At the r²SCAN+rVV10 level, K2CeCl6 [C2/m, no. 12] shows a first-neighbor distance r(Ce–Cl) of 2.61 angstrom and a first-neighbor distance r(K–Cl) of 3.12 angstrom.
At the r²SCAN+rVV10 level, Ag2ScAlSe4 [Pmn21, no. 31] (temp. 300 K) shows a lattice thermal conductivity κ_L of 0.40 W/(m K), a κ_lat without phonon-isotope scattering of 0.40 W/(m K), a lattice thermal conductivity at a grain size of 100 nm of 0.37 W/(m K), a lattice contribution to the thermal diffusivity of 0.26 mm²/s, a volumetric heat capacity at constant volume of 1.52 MJ/(m³ K) and a heat-capacity-weighted relative anharmonic linewidth (% of phonon frequency) of 7.5.